Simulation summary

compound & case & functional & remark & result \\
\hline
hydroxylated hexagonal La2O3(0001), with 10.0 OH per nm² & bis(ethylcyclopentadienyl)ruthenium adsorbed on a full inhibitor layer of aniline (bound by aniline + OH* → C6H6N* + H2O; 3.3 per nm²), less one molecule per cell,, 1.20 nm² cell & optB88-vdW//r2SCAN+rVV10 & not checked against measurements; the slab has a lower form; the surface has many forms, and lower ones may exist & molecular E_ads, negative for exothermic adsorption -1.15 eV \\
AlN(0001), with NH2 on three in four of the top Al atoms and NH3 on the rest, carrying the product of N-H* + Ru(EtCp)(dmpd) → N-Ru(EtCp)* + Hdmpd & H2 adsorbed, 1.00 nm² supercell & optB88-vdW//r2SCAN+rVV10 & not checked against measurements; the polar slab has an unscreened field; the precursor's own reaction is doubtful & molecular E_ads, negative for exothermic adsorption -0.17 eV \\
amorphous Al2O3 surface with an OH density of 7.2 nm⁻² & reaction C10H23OSi* + H2 → C10H24OSi + H* at a full inhibitor layer of (dimethylamino)dimethyl(octyl)silane (bound by SiMe2(nOct)(NMe2) + H* → SiC10H23* + C2H7N; 2.7 per nm²), 1.11 nm² periodic slab, gas held at 10 Pa & transition-state theory on optB88-vdW//r2SCAN+rVV10 & r2SCAN+rVV10 missed its lab check on layers' densities and losses; one patch of a glass that a learned potential made; the slab has a lower form & Arrhenius activation energy for product desorption into the gas phase at 250 °C 1.36 eV; decadic logarithm of the rate constant for release of the gaseous product from the surface in s⁻¹ at 250 °C 7.9 \\
amorphous HfO2 with 6.7 OH per nm² & tetrakis(dimethylamido)hafnium adsorbed on a full inhibitor layer of (3-aminopropyl)triethoxysilane (bound by APTES + H* → SiC7H18NO2* + C2H6O; 1.7 per nm²), 1.19 nm² cell, gas at 10 Pa & transition-state theory on rev-vdW-DF2//r2SCAN+rVV10 & not checked against measurements; one patch of a glass that a learned potential made; with estimated vibrations & log10 of the fractional coverage of physisorbed or chemisorbed intact molecules in equilibrium with the gas at 250 °C, not counting reactions -8.5 \\
bare Ru(0001) & reaction C4H7O2* + H2 → nPrCOOH + H* at a full inhibitor layer of butanoic acid (bound by nPrCOOH → C4H7O2* + ½ H2; 6.3 per nm²), 1.57 nm² cell & r2SCAN+rVV10 & this method missed its lab check on layers' densities and losses & activation barrier from the adsorbed state 0.97 eV; transition-state energy relative to the separated reactants 0.47 eV; reaction energy before product desorption, relative to the separated reactants 0.20 eV; overall energy change of reaction from isolated reactants to isolated products 1.70 eV; E(separated products) − E(separated reactants), with the surface annealed 1.50 eV; energy of desorption of the volatile product 1.51 eV \\
amorphous SiO2 surface with an OH density of 4.1 nm⁻² & reaction Mo(MeCp)(CO)2(NO) → Mo(MeCp)(CO)(NO)* + CO (Mo(MeCp)(CO)2(NO) = dicarbonyl(methylcyclopentadienyl)(nitrosyl)molybdenum) at a full inhibitor layer of acetic acid (bound by AcOH + OH* → C2H3O2* + H2O; 3.4 per nm²), less one molecule per cell,, 1.45 nm² supercell & ωB97M-V//r2SCAN+rVV10 & not checked against measurements; an unconfirmed saddle; one patch of a glass that a learned potential made; the slab has a lower form & transition-state energy relative to the separated reactants 0.88 eV; activation barrier from the adsorbed state 1.74 eV; inhibitor-induced shift in transition-state energy (inhibited minus uninhibited surface, each at its best site) 0.37 eV \\
bare (100) face of TiN & reaction Mo(MeCp)(CO)2(NO) → O* + C8H7MoNO2* (Mo(MeCp)(CO)2(NO) = dicarbonyl(methylcyclopentadienyl)(nitrosyl)molybdenum) at a full inhibitor layer of aniline (bound by aniline → C6H6N* + ½ H2; 4.5 per nm²), less one molecule per cell,, 1.78 nm² supercell & r2SCAN+rVV10 & not checked against measurements; the top may be a constrained point on the way into the layer & transition-state energy relative to the separated reactants -0.19 eV; inhibitor-induced shift in transition-state energy (inhibited minus uninhibited surface, each at its best site) 2.32 eV \\
clean (110) surface of tungsten & reaction AlEt3 → C6H14Al* + H* (by C-H scission; AlEt3 = triethylaluminium) at a full inhibitor layer of butanethiol (bound by BuSH → C4H9S* + ½ H2; 6.1 per nm²), less one molecule per cell,, 1.48 nm² periodic slab, gas held at 10 Pa & transition-state theory on optB88-vdW//r2SCAN+rVV10 & not checked against measurements; from a constrained structure, not a true saddle; its electronic state is in doubt; the inhibitors move aside, over an unknown barrier; the reference layer relaxed to a lower form; the top may be a constrained point on the way into the layer; with estimated vibrations & Arrhenius Ea of the reaction from the adsorbed state at 250 °C 1.35 eV; log10 of the forward rate constant from the adsorbed state (s⁻¹) at 250 °C -2.9 \\
amorphous Si3N4 surface with 4.3 NH2 nm⁻² and 4.3 NH nm⁻² & reaction N-H* + Hf(NMe2)4 → N-Hf(NMe2)3* + HNMe2 (Hf(NMe2)4 = tetrakis(dimethylamido)hafnium) at a full inhibitor layer of 1,2-ethanedithiol (bound by ethanedithiol + NH2* → C2H5S2* + NH3; 3.4 per nm²), 1.16 nm² supercell & optB88-vdW//r2SCAN+rVV10 & not checked against measurements; an unconfirmed saddle; its edge-sharing tetrahedra may be unusually reactive; one patch of a glass that a learned potential made; the reference layer relaxed to a lower form; the slab has a lower form & transition-state energy relative to the separated reactants 1.06 eV; activation barrier from the adsorbed state 2.07 eV; inhibitor-induced shift in transition-state energy (inhibited minus uninhibited surface, each at its best site) 2.00 eV \\
clean (110) surface of molybdenum & Mo(CO)6 adsorbed on a full inhibitor layer of diethyl sulfide (bound by Et2S → C2H5S* + C2H5*; 2.6 per nm²), less one molecule per cell,, 1.54 nm² supercell & transition-state theory on optB88-vdW//r2SCAN+rVV10 & not checked against measurements; the adsorbed molecule has taken so much charge that it has all but reacted; the inhibitors move aside, over an unknown barrier; the reference layer relaxed to a lower form; with estimated vibrations & activation energy of non-dissociative desorption at 250 °C (Arrhenius) 3.49 eV; lg(k_des/s⁻¹), molecular desorption, T = 150 °C -21.1; lg(k_des/s⁻¹), molecular desorption, T = 250 °C -13.1; lg(k_des/s⁻¹), molecular desorption, T = 350 °C -7.7 \\
bare NiAl(110) & reaction [C4H9S]* + Ru(EtCp)2 → EtCp* + [C4H9S]Ru(EtCp) (Ru(EtCp)2 = bis(ethylcyclopentadienyl)ruthenium) at a full inhibitor layer of butanethiol (bound by BuSH → C4H9S* + ½ H2; 6.5 per nm²), less one molecule per cell,, 0.92 nm² cell, gas at 10 Pa & transition-state theory on rev-vdW-DF2//r2SCAN+rVV10 & not checked against measurements; a lower path may exist; an inhibitor lifts off the surface, over an unknown barrier; from a constrained structure, not a true saddle; the final products' energy is unknown; the reference layer relaxed to a lower form; with estimated vibrations & base-10 logarithm of the per-site net rate in s⁻¹ at 150 °C, assuming no competing reactions -67.8; base-10 logarithm of the per-site net rate in s⁻¹ at 250 °C, assuming no competing reactions -55.0; base-10 logarithm of the per-site net rate in s⁻¹ at 350 °C, assuming no competing reactions -46.2 \\
Si(110) at 1 ML H coverage (one H on every top-layer Si) & reaction Si-H* + Hf(NEtMe)4 → Si-Hf(NEtMe)3* + HNEtMe (Hf(NEtMe)4 = tetrakis(ethylmethylamido)hafnium), 1.25 nm² supercell & HSE06-D3(BJ)//r2SCAN+rVV10 & not checked against measurements; crowded by its periodic images & overall energy change of reaction from isolated reactants to isolated products -0.38 eV \\